Computed values

Formula, Theory, Remark, Result
surface reaction CH2C(CH)N_ads → CHC(CH)N_ads + H_ads on single-crystal Mo(111), harmonic transition-state theory on r2SCAN+rVV10//rev-vdW-DF2, the same calculation in rev-vdW-DF2 missed its lab check on barriers, "log10(k_1/s⁻¹), forward step, T = 200 °C 4.7; log10(k_1/s⁻¹), forward step, T = 300 °C 6.1; log10(k_1/s⁻¹), forward step, T = 400 °C 7.2; log10(k_rev/s⁻¹) at 300 °C, per site at unit coverages 2.8"
decomposition of adsorbed Al(CH3)Cl2 to adsorbed AlCl2 and adsorbed CH3 on the Ru(0001) surface, harmonic transition-state theory on rev-vdW-DF2, "this method missed its lab check on barriers; a bond is so stretched that an adsorbate may be little more than its pieces; no saddle, as the path falls straight to the products", "log10(k_1/s⁻¹), forward step, T = 200 °C 9.5; log10(k_1/s⁻¹), forward step, T = 300 °C 9.8; log10(k_1/s⁻¹), forward step, T = 400 °C 10.0"